DFT results

The etch step (*O)SiF3 + CF3(g) → *OCF3 + SiF3(g) (CF3• breaking the last Si-O back bond, from the O side; once the site has reacted with 1 HF) on amorphous SiO₂ film surface carrying 4.1 fluorine atoms per nm² (at a site where one Si atom starts bonded to F at 1.56, F at 1.56, F at 1.57, O at 1.60 Å, 1.45 nm² cell) was studied in r²SCAN+rVV10 (remark: one patch of a glass that a learned potential made; one site of one small amorphous model; the surface is metastable, as it has a lower form), where its r(O-C) at the TS, bond formed equals 1.68 Å, its silicon-oxygen distance in the transition-state geometry, for the bond that breaks equals 1.80 Å and its lower-bound estimate of the imaginary harmonic frequency at the transition state equals 579 1/cm.